Calculated properties

SnSiGe$_{2}$O$_{8}$ (Pmmm, No. 47) | r²SCAN (remark: doubtful: it includes the strain energy of another functional's geometry) | ΔE$_{mix}$ vs. Pmmm SnSi$_{3}$O$_{8}$ and Pmmm SnGe$_{3}$O$_{8}$: 36.53 meV atom⁻¹